{"formula": "4H-CSi", "case": "Mn-for-Si substitution (Mn_Si), 4H polytype, charge -2, spin 5/2, on the hexagonal site of Si, about C3v symmetry, nucleus: C with 4 Si at 1.87 to 1.91 Å, 4.79 Å from the atom with the most spin, mean of 3 alike", "xc": "DD-PBE0 on HSE06 geometries", "isotropic ¹³C hyperfine coupling a [MHz]": 1.38, "axial ¹³C hyperfine coupling b (A∥ = a + 2b) [MHz]": 0.23, "net spin on the atom (in its Voronoi cell) [electrons]": 0.005}